Computed values

Within r²SCAN, a Zn atom (bonded to 4 O; 3.81 Å from the defect) at an O vacancy (charge +2; the missing O was bonded to 1 In and 3 Zn; nearest metals Zn at 2.4 Å, In at 2.4 Å, Zn at 2.5 Å, Zn at 2.7 Å and Zn at 2.9 Å) in indium zinc oxide (amorphous, 1 In per 3 Zn) (remark: not checked against measurements; a learned potential made the glass; without the cell's charged background, about 0.2 eV higher per unit of positive charge; with the core hole its sign may differ) is found to have an initial-state Zn 1s binding energy relative to the average for zinc in the defect-free film of 0.13 eV and an initial-state chemical shift of the Zn 1s XPS binding energy from the same atom's defect-free value of 0.14 eV.
Within r²SCAN, a Zn atom (bonded to 4 O; 3.47 Å from the defect) at an O vacancy holding one H (charge -1; as H on metal; the missing O was bonded to 1 Ga and 3 Zn; nearest metals Ga at 1.8 Å, Zn at 2.1 Å, Zn at 2.2 Å, Zn at 2.8 Å and Zn at 3.2 Å) in amorphous Ga-Zn oxide (Ga:Zn = 1:2) (remark: not checked against measurements; a learned potential made the glass; metals trap two of the electrons, and in HSE06 such forms are almost never as stable as charge +1; without the cell's charged background, about 0.2 eV higher per unit of positive charge; with the core hole its sign may differ) is found to have an initial-state Zn 1s binding energy relative to the average for zinc in the defect-free film of 0.46 eV and an initial-state chemical shift of the Zn 1s XPS binding energy from the same atom's defect-free value of 0.56 eV.
Within r²SCAN, a Zn atom (bonded to 4 O; 3.01 Å from the defect) at an O vacancy holding one H (charge -1; as H on metal; the missing O was bonded to 1 Ga and 2 Zn; nearest metals Ga at 1.5 Å, Zn at 1.5 Å, Zn at 1.9 Å, Zn at 3.1 Å and Zn at 3.2 Å) in gallium zinc oxide (amorphous, 1 Ga per 5 Zn) (remark: not checked against measurements; a learned potential made the glass; it may ionize in a larger cell; metals trap two of the electrons, and in HSE06 such forms are almost never as stable as charge +1; without the cell's charged background, about 0.2 eV higher per unit of positive charge; with the core hole its sign may differ) is found to have an initial-state Zn 1s binding energy relative to the average for zinc in the defect-free film of 0.03 eV and an initial-state chemical shift of the Zn 1s XPS binding energy from the same atom's defect-free value of 0.03 eV.
Within r²SCAN, a Zn atom (bonded to 4 O; 3.39 Å from the defect) at an O vacancy with one H 2.5 Å away (charge -1; as H on metal; the missing O was bonded to 1 In and 3 Zn; the metals nearest to the vacant site are In at 1.6 Å, Zn at 1.8 Å, Zn at 1.8 Å, Zn at 2.1 Å and In at 3.4 Å) in indium zinc oxide (amorphous, 1 In per 2 Zn) (remark: not checked against measurements; a learned potential made the glass; it may ionize in a larger cell; metals trap two of the electrons, and in HSE06 such forms are almost never as stable as charge +1; without the cell's charged background, about 0.2 eV higher per unit of positive charge; with the core hole its sign may differ) is found to have an initial-state Zn 1s binding energy relative to the average for zinc in the defect-free film of 0.08 eV and an initial-state chemical shift of the Zn 1s XPS binding energy from the same atom's defect-free value of -0.07 eV.
Within r²SCAN, a Zn atom (bonded to 4 O; 2.82 Å from the defect) at interstitial H (charge -1; as H on metal; nearest metals Zn at 1.6 Å, Zn at 1.7 Å, Zn at 2.8 Å, Zn at 2.8 Å and Ga at 2.9 Å) in amorphous In-Ga-Zn oxide (In:Ga:Zn = 1:3:6) (remark: not checked against measurements; a learned potential made the glass; usually not the lowest form at this charge; includes a lasting rearrangement of the glass; without the cell's charged background, about 0.2 eV higher per unit of positive charge; with the core hole its sign may differ) is found to have an initial-state Zn 1s binding energy relative to the average for zinc in the defect-free film of 0.28 eV and an initial-state chemical shift of the Zn 1s XPS binding energy from the same atom's defect-free value of 0.05 eV.
A Zn atom (with a share of the trapped electrons; neighbours O at 1.94 and 2.06 Å; nearest metal Zn at 2.43 Å; 2.04 Å from the defect) at interstitial H (charge -1; as a hydroxyl; nearest metals Zn at 2.0 Å, Zn at 2.3 Å, Zn at 2.5 Å, Zn at 2.5 Å and Zn at 2.8 Å) in indium zinc oxide (amorphous, 1 In per 5 Zn) was studied in r²SCAN (remark: not checked against measurements; a learned potential made the glass; it may ionize in a larger cell; metals trap two of the electrons, and in HSE06 such forms are almost never as stable as charge +1; without the cell's charged background, about 0.2 eV higher per unit of positive charge; with the core hole its sign may differ), where its initial-state Zn 1s binding energy relative to the average for zinc in the defect-free film equals 1.29 eV and its initial-state chemical shift of the Zn 1s XPS binding energy from the same atom's defect-free value equals 0.80 eV.
Within r²SCAN, a Zn atom (bonded to 4 O; to 5 O without the defect; 2.13 Å from the defect) at interstitial H (charge -1; as a hydroxyl; nearest metals Zn at 2.1 Å, Zn at 2.3 Å, Zn at 2.4 Å, In at 2.5 Å and In at 2.7 Å) in non-crystalline In–Ga–Zn oxide with [In]:[Ga]:[Zn] = 2:1:3 (remark: not checked against measurements; a learned potential made the glass; the structure isn't a minimum in HSE06; metals trap two of the electrons, and in HSE06 such forms are almost never as stable as charge +1; includes a lasting rearrangement of the glass; without the cell's charged background, about 0.2 eV higher per unit of positive charge; with the core hole its sign may differ) is found to have an initial-state Zn 1s binding energy relative to the average for zinc in the defect-free film of -0.14 eV and an initial-state chemical shift of the Zn 1s XPS binding energy from the same atom's defect-free value of 0.31 eV.
A Zn atom (bonded to 4 O; 3.69 Å from the defect) at interstitial H (charge +1; as a hydroxyl; nearest metals Ga at 2.3 Å, Zn at 2.4 Å, Zn at 2.5 Å, Ga at 2.7 Å and Ga at 2.8 Å) in gallium zinc oxide (amorphous, 1 Ga per 1 Zn) was studied in r²SCAN (remark: not checked against measurements; a learned potential made the glass; without the cell's charged background, about 0.2 eV higher per unit of positive charge; with the core hole its sign may differ), where its initial-state Zn 1s binding energy relative to the average for zinc in the defect-free film equals 0.25 eV and its initial-state chemical shift of the Zn 1s XPS binding energy from the same atom's defect-free value equals 0.10 eV.